* chalcopyrite zinc tin arsenide (#122), Ga atom occupying a Zn lattice site, 1 out of 8: DFT-PBEsol (remark: doubtful) substitution energy 0.29 eV
* alpha-rubidium telluride(010) slab (#62), 8.2 Å thin film: HISS calculated band gap 2.22 eV; vs experiment: bulk Rb2Te (phase not stated): band gap 3.3 eV
* Ti-Cu-Al compound TiCu7Al5 (#5), neutral vacant Al site (next to 6 Al, 7 Cu and 1 Ti), cell size N_atoms = 26: DFT-PBEsol density of states within about 0.4 eV of the Fermi level 0.457 states/eV per atom
* Ba-Pt-Ni compound Ba2PtNi (#160), (11-20) surface, 8.6 Å thin film: DFT-HSE06 (remark: doubtful: it includes the strain energy of another functional's geometry) surface energy 0.45 J/m²
* In2HfCl2Br4(001) slab (#12), 11.9 Å thin film: DFT-HSE06 calculated smallest direct gap 3.918 eV
* Rb2K2CdP2 (R-3m): r2SCAN+D3(BJ) volume 37.3 Å³ per atom
* MoReS2Te2 (#8): SOGGA11 (remark: doubtful: it includes the strain energy of another functional's geometry) formation energy -0.35 eV per atom
* MoNi5 (P-62m), V substituting for Mo, 1 in 6: DFT-PBEsol density of states within about 0.4 eV of the Fermi level 1.138 states/eV per atom
* palladium copper arsenide Pd4Cu3As (#139), P atom occupying an As lattice site, 1 out of 4: DFT-HSE06 substitution energy 0.07 eV
* lanthanum iron silicide LaFe2Si (#166), (11-20) surface, 6.1 Å thin film: r2SCAN+rVV10 density of states within about 0.2 eV of the Fermi level 0.886 states/eV per atom, spin polarisation near the Fermi level -29.61 %, largest spin moment on one atom 2.684 μB
* ZrTe (zirconium monotelluride), neutral vacant Zr site in a sheet, zirconium-rich, 36 atoms/cell: DFT-HSE06 (remark: doubtful: it includes the strain energy of another functional's geometry) formation energy 1.02 eV
* VO2 (C2/m): LDA+U density of states within about 0.4 eV of the Fermi level 0.226 states/eV per atom, spin polarisation near the Fermi level 99.79 %, largest spin moment on one atom 1.373 μB
* Mg-Rh-In compound Mg6RhIn2 (#157), Al atom occupying an In lattice site, 1 out of 12: DFT-r2SCAN lattice constant a 8.107 Å, lattice constant c 3.252 Å, mean distance from the doped site to its 11 nearest neighbours 3.051 Å, change in volume per atom -0.629 %
* alpha-lithium iridate(010) slab (#12), 8.4 Å thin film: SevenNet-l3i5 (machine-learned potential) surface energy 1.76 J/m²
* scandium titanium germanide ScTiGe4 (#38): MACE-MPA-0 (machine-learned potential) bulk modulus 88 GPa
* ordered Sn0.2Ge0.8S0.4Se0.6 (#160): DFT-r2SCAN (remark: doubtful: it includes the strain energy of another functional's geometry) formation energy -0.20 eV per atom